DFT results

Q: What does DFT (r2SCAN) give for Nb3HfCN3 (space group Pm-3m, no. 221)?
A: The volume per atom is 11.0 Å³/atom.

Task: estimate the DFT (r2SCAN) result for Ba2SrRuS6 (space group I4/m).
Answer: volume per atom 24.9 Å³/atom

Q: What does SevenNet-l3i5 (machine-learned potential) give for ZrScY (space group I4mm, no. 107)?
A: The volume per atom is 26.4 Å³/atom.

Task: estimate the MACE-MPA-0 (machine-learned potential) result for CoIrRuNb (space group Pmmm, no. 47).
Answer: volume per atom 14.1 Å³/atom